## VAlF5 (vanadium aluminum fluoride) (space group Immm, #71), (001) facet, thickness t = 3.8 Å
DFT-r2SCAN results
γ_surf: 1.22 J m⁻²